Formula  System  Theory  Remark  Lattice constant a [Å]
vacancy-compensated Zn-doped zinc-blende Al$_{0.67}$Sc$_{0.33}$N (6.25% of cation sites substituted, 2.08% of N sites vacant)  zero external stress, random alloy modelled by one Al$_{29}$Sc$_{16}$Zn$_3$N$_{47}$ SQS  r2SCAN  not checked against measurements  4.549